Within DFT-PBE, HfWN2 (P-6m2) is found to have a DOS near EF (about ±0.2 eV) of 0.165 states/eV per atom and an average Fermi velocity of 2.613 10⁵ m/s. Pb3SSeTe (P3m1) was studied in PET-OMat-S (machine-learned potential) (remark: without LO-TO splitting), where its highest phonon wavenumber at q = 0 (without LO–TO splitting) equals 173 cm^-1. BaSrTi2O6 (Fm-3m) (-1.5% biaxial strain in the (001) plane) was studied in PET-OMAD-S (machine-learned potential), where its V/N equals 12 A^3/atom. ZrSi2O6 (C222) (biaxially strained by -4.5% in the (100) plane) was studied in DFT-PBEsol, where its average electron effective mass equals 0.63 m0.